DFT results

formula & symmetry & system & functional & remark & result \\
\hline
Pd5Sn & C2/m & (110) surface, 10.8 Å film & HSE06 hybrid DFT & - & density of states within about 0.2 eV of the Fermi energy 0.347 states/eV per atom \\
Ba$_{2}$CrNbO$_{6}$ & Fm-3m, cubic & Co on the Cr site (CoCr), 1 in every 4 substituted & r2SCAN+rVV10 & not the ground state; doubtful: the moment doesn't fit the electron count, so bands are partly filled on this k-mesh & calculated largest energy gap near the Fermi level 1.703 eV; calculated E$_{gap}$ (HOMO-LUMO) 0.000 eV \\
Co$_{2}$NiW & I-4m2, tetragonal & - & DFT (PBEsol) & without LO-TO splitting & highest optical phonon frequency at Γ 259 cm^-1 \\
CGaTi$_{3}$ & C2/m, monoclinic & - & DFT (PBEsol) & - & lowest Γ-point phonon frequency excluding acoustic modes (imaginary reported as negative) 123.8 cm^-1 \\
Al$_{3}$CoNi$_{2}$Zr$_{3}$ & P-62m, hexagonal & - & r2SCAN meta-GGA & - & enthalpy of formation -0.61 eV/atom \\
MnO$_{6}$Sr$_{2}$Zr & Fm-3m, cubic & F on the O site (FO), 1 in every 24 substituted & HSE06 hybrid DFT & not the ground state; doubtful & calculated largest energy gap near the Fermi level 1.746 eV \\
Bi$_{3}$Pd$_{4}$(101) slab & I4/mmm, tetragonal & film thickness 10.4 Å & DFT (PBEsol) & - & density of states within about 0.2 eV of the Fermi energy 0.451 states/eV per atom \\
In$_{3}$Se$_{4}$ & - & Pb on the In site (PbIn) (6-fold site) in a sheet, 1 in every 12 substituted & r2SCAN meta-GGA & - & work function φ 5.12 eV \\
Hf$_{2}$N(001) slab & Pnnm, orthorhombic & film thickness 6.4 Å & BEEF-vdW & - & work function φ 3.58 eV \\
FeLaSi$_{2}$(11-20) slab & R-3m, rhombohedral & film thickness 3.9 Å & DFT (PBEsol) & - & average nearest-neighbour interatomic distance 2.507 Å; slab thickness d between the centres of the outermost atoms 2.020 Å; shortest nearest-neighbor distance 2.313 Å \\
AlC$_{3}$Hf$_{4}$ & P6$_{3}$/mmc, hexagonal & neutral C vacancy (VC) (site 1 of 2), calculated in a cell of 48 atoms & r2SCAN meta-GGA & - & avg. 1NN radial relaxation around the defect (+ outward, − inward) 0.096 Å; maximum host-atom displacement Δr$_{max}$ 0.097 Å \\
Ti3Sn & Cmcm & (110) surface, 15.0 Å film & HSEsol & - & density of states within about 0.2 eV of the Fermi energy 0.668 states/eV per atom \\
BeCd$_{4}$Te$_{5}$(100) slab & Imm2, orthorhombic & film thickness 6.7 Å & HSE06 hybrid DFT & - & calculated band gap E$_{g}$ 2.42 eV \\
As$_{4}$Bi$_{3}$SbSc$_{4}$Y$_{4}$ & R3m, rhombohedral & - & r2SCAN meta-GGA & - & atomic volume 25.5 A^3/atom \\
Al$_{3}$CuPd$_{2}$(110) slab & P4/mmm, tetragonal & film thickness 8.6 Å & DFT (PBEsol) & - & work function φ 4.72 eV \\
SrV3O8 & C2/m & - & DFT (PBEsol) & - & net spin moment 0.08 μB/atom \\
Ga$_{2}$Nb$_{3}$Ti(100) slab & Cmmm, orthorhombic & film thickness 10.7 Å & HSE06 hybrid DFT & - & calculated band gap E$_{g}$ 0.00 eV \\
SeSnTeZn & P6$_{3}$mc, hexagonal & 2D sheet, 2L & r2SCAN+rVV10 & - & average nearest-neighbour interatomic distance 2.641 Å; vertical distance between the top and bottom atoms 13.35 Å; avg. interlayer spacing 8.349 Å \\
alpha-I$_{2}$Zr & - & 2D sheet, 4L & HSE12 & - & electron affinity (EA) 3.55 eV \\
Au$_{3}$Mg$_{4}$ & Fmmm, orthorhombic & - & PET-MAD-S 1.6 (machine-learned potential) & - & atomic volume 18.5 A^3/atom \\
IrSbTe & P2$_{1}$3, cubic & - & DFT (PBEsol) & - & enthalpy of formation -0.43 eV/atom \\
AgPt$_{12}$Zn$_{3}$ & P4/mmm, tetragonal & neutral Ag antisite on the Zn site (AgZn) (site 1 of 2), calculated in a cell of 32 atoms & r2SCAN+SOC & - & density of states within about 0.4 eV of the Fermi energy 0.759 states/eV per atom \\
Al$_{4}$BaPt$_{4}$ & - & (101)-oriented film, thickness t ≈ 8 Å (ordered-cell indices) & HSE06 hybrid DFT & - & work function φ 4.19 eV \\
AlInN$_{4}$ScY & P2/m, monoclinic & - & HSE06 hybrid DFT & - & theoretical density 5.937 g cm⁻³; average nearest-neighbour interatomic distance 2.198 Å; lattice constant a 5.442 Å; length of lattice vector b 3.233 Å; c 5.587 Å; β (conventional cell) 109.3 deg \\
Ba4GaO & Pmn21 & (110) surface, 12.4 Å film & HSE06 hybrid DFT & - & work function φ 2.35 eV \\
Ca$_{2}$CuGa$_{4}$Ni$_{3}$ & P-4m2, tetragonal & neutral Ni vacancy (VNi) (5-fold site), calculated in a cell of 30 atoms & DFT (PBEsol) & - & density of states within about 0.4 eV of the Fermi energy 0.577 states/eV per atom \\
SrCa3S2Cl4 & Pm & - & HSE06+D3(BJ) & - & atomic volume 25.6 A^3/atom \\
Ag$_{7}$Al(100) slab & I4/mmm, tetragonal & film thickness 10.1 Å & DFT-LDA & - & work function φ 4.45 eV \\
YWC2 & Pnma & - & r2SCAN+SOC & - & density of states within about 0.4 eV of the Fermi energy 0.305 states/eV per atom \\
BiIMgSr & R-3m, rhombohedral & 2D sheet, 2L & r2SCAN+D3(BJ) & - & ionization potential 5.17 eV \\
BaLa$_{2}$MgO$_{5}$ & Immm, orthorhombic & Cs on the Ba site (CsBa), 1 in every 5 substituted & HSE06 hybrid DFT & - & calculated largest energy gap near the Fermi level 4.261 eV \\
CrF$_{6}$Mg(11-20) slab & P312, trigonal & film thickness 12.0 Å & DFT (PBEsol) & - & E$_{surf}$ 0.86 J/m2 \\